First-principles data

GaAlSbAs [Pmm2] / HSE06+BSE / median energy of optical excitations 3.726 eV